rhombohedral CoPd2Ni5 [R3m], lithium substitutional on nickel (Li_Ni) (site 3 of 5), 5% Li by DFT-PBEsol → lattice constant a 2.565 Å, lattice constant c 49.13 Å, mean distance from the doped site to its 12 nearest neighbours 2.519 Å, change in volume per atom 0.276 %
Nb2W5Mo5 [C2/m], Re substituting for W (next to 3 Mo, 2 Nb and 3 W), 6.67% Re by rMS-RPBEl → density of states within about 0.4 eV of the Fermi level 0.487 states/eV per atom
12H-CdI2 [P-3m1], 2D sheet, 1 layer by N12 → electron affinity 3.60 eV
(110)-oriented tetragonal Hf4MoPd surface [P4/mmm], 9.4 Å film by r2SCAN+D3(BJ) → surface energy 2.22 J/m2
(100)-oriented tetragonal AuAsO4 surface [I-4], 15.1 Å film by DFT-HSE06 → theoretical smallest direct gap 3.436 eV
rhombohedral LiLa2FeO6 [R-3] by BLYP+U (remark: not the ground state) → largest spin moment on one atom 2.800 μB
(100)-oriented orthorhombic Co3B surface [Pnma], 10.2 Å film by DFT-HSE06 → theoretical band gap 0.00 eV; vs experiment: bulk Co3B (Pnma): band gap = 0 eV (a metal, no gap)
tetragonal HfTiN2 [I41/amd] by DFT-r2SCAN → lattice constant a 4.400 Å, lattice constant c 8.785 Å
Ti2NiAs [P21/m], (010) surface, 3.6 Å film by DFT-PBEsol → work function 4.03 eV
(100)-oriented tetragonal SrNi2Ga2 surface [P4/nmm], 4.2 Å film by DFT-r2SCAN → mean distance to the nearest neighbour 2.487 Å, distance between the film's outermost nuclei 3.678 Å, shortest distance between two atoms 2.395 Å
Heusler MnFe2Si, indium substitutional on iron (In_Fe), 25% In by TM → density of states within about 0.4 eV of the Fermi level 0.855 states/eV per atom, spin polarisation near the Fermi level 3.30 %, net spin moment of the cell 7.764 μB, largest spin moment on one atom 2.929 μB
monoclinic ZrTiTa2Si8 [C2], vanadium substitutional on tantalum, 1 in 6 by DFT-r2SCAN → density of states within about 0.4 eV of the Fermi level 0.399 states/eV per atom